First-principles data

## ordered Ag2Al0.5Ga0.5BS4 in C2
DFT (r2SCAN) results
volume per atom: 19 Å³ per atom

## ordered Cd0.25Zn0.75S in R3m
hybrid DFT (HSE06) results
volume per atom: 21 Å³ per atom

## In2BiO2 in Fmmm
MACE-MPA-0 (machine-learned potential) results
volume per atom: 20 Å³ per atom

## Fr2WBr6 in Fm-3m
DFT-PBEsol results
volume per atom: 34 Å³ per atom

## VW2CN2 in P-6m2
MACE-MPA-0 (machine-learned potential) results
volume per atom: 10 Å³ per atom

## YGa3Al2N6 in P2
DFT-PBEsol results
remark: doubtful: it relaxed to a cell whose proportions differ from the given one's by over 8%
volume per atom: 12 Å³ per atom

## FeIn3 in P4_2/mnm
DFT-PBEsol results
volume per atom: 20 Å³ per atom

## elpasolite Rb2NaNiF6
SevenNet-l3i5 (machine-learned potential) results
volume per atom: 16 Å³ per atom

## Ba2La4Sb3O2 in I4/mmm
WC results
volume per atom: 30 Å³ per atom

## BaCa2Mg in P4mm
PET-OMat-S (machine-learned potential) results
volume per atom: 42 Å³ per atom

## La3Pt2NiSn3 in P-62m
DFT (r2SCAN) results
volume per atom: 23 Å³ per atom

## CaLaPdCu in Pm
PET-OMat-S (machine-learned potential) results
volume per atom: 25 Å³ per atom

## MoW2VSe5Te3 in Pm
r2SCAN+D3(BJ) results
volume per atom: 22 Å³ per atom

## ordered In0.8Al0.2P0.4Sb0.6 in Imm2
hybrid DFT (HSE06) results
volume per atom: 30 Å³ per atom

## Rh3GeBi2 in Cmc2_1
PET-OMAD-S (machine-learned potential) results
volume per atom: 19 Å³ per atom

## Sr2OTe in Cmcm
DFT-PBEsol results
volume per atom: 28 Å³ per atom